First-principles data

rhombohedral ThCoI$_{6}$ (R3, rhombohedral), bands: r2scan | r2SCAN meta-GGA | width W of the frontier d bands: 1.48 eV | strongest hopping in the frontier d bands: 0.044 eV | spread of the frontier d orbitals' levels: 1.32 eV
RbCrCl3 (P4/mbm) | DFT (PBEsol) | width W of the frontier d bands: 2.87 eV | strongest hopping in the frontier d bands: 0.371 eV | spread of the frontier d orbitals' levels: 1.04 eV